DFT results

Formula	Space group	System	Theory	Remark	Result
6-atom Al cluster on single-layer hexagonal BN	-	lowest flat-lying form	r²SCAN+rVV10	-	shortest Al-Al distance in the cluster 2.48 Å; d_min(N_surf) 3.26 Å; total Hirshfeld spin moment of the cluster 0.1 μ_B; cluster/support interaction energy with the isolated cluster kept at its adsorbed geometry (positive for attraction) 0.84 eV
Al adatom on Al3Nb(101) (D022 structure, Al-terminated)	-	ideal cut, lowest-energy termination	RPBE	not checked against measurements; this ideal face wouldn't be stable in equilibrium	E_f^eff at 300 °C (relative to stoichiometric bulk) 0.32 eV
titanium carbide	Fm-3m, No. 225	Ni-for-C substitution, rich limits set by the pure elements or spontaneous vacancies, ignoring other compounds	r²SCAN	not checked against measurements	E_sol(Ni), Ti-rich, μ_Ni = E_bulk(Ni) 2.91 eV; E_sol(Ni), C-rich, μ_Ni = E_bulk(Ni) 3.71 eV
SiN_ads → N_ads + Si_ads step on the Si-terminated NiSi2(111) surface	-	-	rev-vdW-DF2	the surface itself rearranges	TS N···Si distance (bond cleavage) 2.36 Å; magnitude of the imaginary vibrational wavenumber at the saddle point, slab kept rigid 127 1/cm; net charge on the adsorbate at the saddle point (Bader partitioning) -1.51 e; ZPE difference between transition state and initial state -0.02 eV
reaction Ni(iPr-amd)* → Ni(CH3CH(CH3)NC(CH2)NCH(CH3)CH3)* + H* on Ni/Si-terminated NiSi(111)	-	iPr-amd: N,N'-diisopropylacetamidinate	harmonic transition-state theory on optB88-vdW//rev-vdW-DF2	the same calculation in rev-vdW-DF2 missed its lab check on barriers	log10 of the forward rate constant in s⁻¹ at 200 °C -3.5; log10 of the forward rate constant in s⁻¹ at 300 °C -0.8; log10 of the forward rate constant in s⁻¹ at 400 °C 1.2; log10 kb (s⁻¹ per site, unit coverages) at 300 °C -0.5
bulk InAs (F-43m) in which 1.56% of the arsenic sites are occupied by germanium (impurity density 2.8×10²⁰ cm⁻³)	-	periodic array of neutral dopants, at the undoped r2SCAN+rVV10 lattice	r²SCAN	not checked against measurements	spin-orbit correction to the Fermi level's depth below the valence band maximum of the undoped host with rigid bands at the same hole density 0.083 eV
single gas-phase pair of neutral Na and K atoms	-	lowest electronic state found, relative to the separate atoms	scalar-relativistic ωB97M-V	not checked against measurements	interatomic potential energy U(r) at r = 0.4 Å 1007.3 eV; interatomic potential energy U(r) at r = 0.45 Å 751.8 eV; interatomic potential energy U(r) at r = 0.5 Å 555.3 eV; interatomic potential energy U(r) at r = 0.6 Å 314.0 eV; interatomic potential energy U(r) at r = 0.7 Å 190.5 eV; interatomic potential energy U(r) at r = 0.8 Å 123.7 eV
the reaction CH3NC(CH3)NCH2* + O* → CH3NC(CH3)NCH* + OH* on Ni(111)	-	-	RPBE//rev-vdW-DF2	-	E_act vs. separately adsorbed reactants 1.31 eV
clean Si(001)-(2×1)	-	reaction SiHCl3(g) → SiHCl2* + Cl* (dissociative adsorption; the two halves go to the two atoms of one dimer) at whichever two nearby dimer atoms give the lowest path (bare Si and bare Si), 2.36 nm² cell	r²SCAN+rVV10	this method missed its lab check on barriers; a barrierless path may exist	ΔE‡ (from the adsorbed state) 0.14 eV; energy of the transition state above the separated reactants -0.26 eV; reverse reaction barrier 2.18 eV; overall reaction barrier, maximum energy rise from any state to a subsequent state 0.14 eV
2H-MoS2	P63/mmc	interstitial P	r²SCAN+rVV10	-	net atomic charge of P from Bader analysis, defect charge state -1 0.38 e
CH4/wurtzite ZnO(10-10) adsorption system, fluorinated surface with 11.9 fluorine atoms/nm²	-	coverage 0.75 per nm², intact	r²SCAN+rVV10	not checked against measurements; the surface is metastable, as it has a lower form	adsorbate binding energy Eb (more negative = stronger binding) -0.22 eV
amorphous SiC:H dielectric whose H atomic fraction is 42% (represented by Si40C44H60)	-	reaction Si-CH3 + NH3 → Si-NH2 + CH4 of one molecule with one Si-CH3 bond, lowest found in a search over such bonds	r²SCAN+rVV10	this method missed its lab check on reaction energies; the glass is a bond-switching model	ΔE_rxn (vs. free molecule + empty glass, by-product removed to the gas phase, negative = favourable) -0.84 eV
α-MoO3(010)-supported Mo_3 cluster (bare support)	-	lowest form found, unreacted with the surface	rev-vdW-DF2	the same calculation in r2SCAN+rVV10 missed its lab check	−E_form per atom of the adsorbed cluster, relative to isolated adatoms (positive = stable) 0.38 eV; per-atom energy with the bulk metal as zero 0.95 eV; per-atom atomisation energy of the adsorbed cluster into gas-phase atoms, leaving the clean slab 5.81 eV
reaction MoO2(acac)2(g) + Zn(C2H5)2(g) → Mo(s) + Zn(g) + CHCCCH(g) + 2 C2H4(g) + 6 CO(g) + 7 H2(g)	-	acac: acetylacetonate	optB88-vdW//rev-vdW-DF2	this method missed its lab check, putting depositions too far uphill	ΔE_elec of reaction 16.85 eV; ΔG at 200 °C with each gas at 1 bar 4.78 eV; ΔG at 300 °C with each gas at 1 bar 2.69 eV; ΔG at 400 °C with each gas at 1 bar 0.59 eV
bare Cu(111) surface	-	surface Cu atom (bonded to 9 Cu, and to Al of the adsorbate; level with the adsorbate-free surface's top heavy atom) beside reacted AlH3(NEtMe2) (split into C4H13AlN (on Cu) and H (on Cu)), coverage 1.14 per nm²	r²SCAN ΔSCF on r²SCAN+rVV10 geometries	its lab check passed, but had no case like this; other products may be lower	Cu 2p3/2 core-level binding energy (CLBE, Fermi-level reference, aligned to one measured peak) 932.66 eV; Cu 2p3/2 core-level shift with respect to the substrate line -0.14 eV; initial-state contribution to the Cu 2p3/2 core-level shift relative to the substrate peak -0.29 eV; final-state (screening) contribution to the Cu 2p3/2 binding energy shift from the substrate line 0.15 eV
amorphous HfO2 film surface with an areal OH density of 6.7/nm²	-	reaction Hf(NMe2)4 → HfC8H24N4(H)* (in which the surface's O-H bond parts, with what it took from the surface in brackets; Hf(NMe2)4 = tetrakis(dimethylamido)hafnium) at a full inhibitor layer of (diethylamino)trimethylsilane (bound by SiMe3(NEt2) + H* → SiC3H9* + C4H11N; 2.5 per nm²), 1.19 nm² cell, gas at 10 Pa	transition-state theory on rev-vdW-DF2//r²SCAN+rVV10	not checked against measurements; one patch of a glass that a learned potential made; with estimated vibrations	Ea(from adsorbed state, 250 °C) in the Arrhenius rate law 0.32 eV; log10(k/s⁻¹) from the adsorbed state at 250 °C 7.9; log10 of the site-normalised forward rate (s⁻¹) at 250 °C, reverse step neglected -3.7
4H-SiC	P63mc	Nb on Si's site, 4H polytype, quasi-cubic (k) Si site, charge +1	GGA-PBEsol	from a small supercell, whose images affect the defect strongly	on-site force constant of Nb along the softest direction 24.7 eV/Å²; middle eigenvalue of the on-site force-constant matrix of Nb 30.3 eV/Å²; on-site IFC of Nb (stiffest axis) 30.3 eV/Å²
OH-terminated α-cristobalite SiO2(101), 4.9 single SiOH/nm²	-	reaction O-SiH2(NHtBu)* + H2O + H2O → O-SiH2(OH)* + tBuNH2 + H2O (co-reactant's ligand exchange; following O-H* + SiH2(NHtBu)2 → O-SiH2(NHtBu)* + tBuNH2; the grafted Si is bonded to one O of the surface), 1.63 nm² cell	rev-vdW-DF2//r²SCAN+rVV10	r2SCAN+rVV10 missed its lab check on barriers; a higher saddle may lie on the way; a lower path may exist	ΔE‡ (from the adsorbed state) 0.82 eV; energy of the transition state above the separated reactants -0.35 eV; reverse barrier from the adsorbed products 0.84 eV; max(Ej − Ei) over all states i and later states j of the reaction path, including the desorbed state 1.10 eV
hexagonal gallium nitride	-	Fe-for-Ga substitution, in its lowest form at each charge	HSE	not checked against measurements	relaxation volume for q = -1, EF at the VBM 3.1 Å^3; relaxation volume (charge state -1, electron reservoir at the CBM) -3.0 Å^3; rate of change of the formation energy with equibiaxial tensile strain in (001), charge -1, Fermi level at the top of the valence band -39 meV/%; lowest slope of formation energy vs. tensile strain among defect orientations, uniaxial stress along [100], charge -1, Fermi level at the valence band maximum -17 meV/%; max ∂E_form/∂ε for [100] uniaxial stress, tension positive, maximum taken over orientations, charge state q = -1, εF = VBM -5 meV/%
In3AlAs4	P-43m	Ti on In's site, an ordered alloy	DD-RSH-CAM	unreliable, as a larger cell changes the relaxation energy greatly; this method missed its lab check on levels	reorganisation energy λ for electron capture by a centre of charge +1 0.17 eV; average phonon energy ⟨ħω⟩ for electron trapping at a defect of charge +1 29 meV
NO adsorbate on Ir(211)	-	-	optB88-vdW//rev-vdW-DF2	the same calculation in rev-vdW-DF2 missed its lab check on binding energies	G_ads (harmonic), 10 Pa, 200 °C -1.65 eV; G_ads (harmonic), 10 Pa, 300 °C -1.42 eV; G_ads (harmonic), 10 Pa, 400 °C -1.19 eV
β-Si3N4(0001) with 6.0 NH2/nm² and 6.0 NH/nm²	-	band of the symmetric N-H stretch of weakly hydrogen-bonded NH2 bonded to Si (2 modes per cell) at the reacting site before the step N-H* + SiMe3Cl → N-SiMe2Cl* + CH4, 1.5 nm² cell	HSE06-D3(BJ)	-	mean internuclear distance r of the bonds taking part in the stretch 1.009 Å
gas-phase reaction MoMe6 + NH3 → MoMe5(NH2) + CH4	-	-	ωB97M(2)//PBE0-D3(BJ)	not checked against measurements	enthalpy of reaction at 298 K -81.8 kJ/mol
α-PbO2-type polymorph of TiO2 with 2 substitutional B (Ti site) and 1 O vacancy per 8 TiO2 units	-	lowest arrangement found, stress-free	HSE06 on r²SCAN+rVV10 geometries	the same calculation in r2SCAN+rVV10 missed its lab check; the rutile cell is probably only metastable; the α-PbO2-type cell is probably only metastable; the α-PbO2-type cell is partly reconstructed; these methods wrongly put other TiO2 phases below rutile; the α-PbO2-type cell's phonons weren't tested	total energy with respect to the rutile phase -39.7 meV per formula unit